DFT results

Task: estimate the RPBE result for a single W adatom on two layers of pseudomorphic Pd on Mo(110) (remark: not checked against measurements; the adatom is metastable, as it's lower once it enters or rearranges the surface; it may sink or react before it hops; the adatom is partly embedded, or the surface buckles under it; probably depends on the cell's size; the added element's arrangement is assumed).
Answer: energy barrier for the exchange mechanism with a surface atom 0.251 eV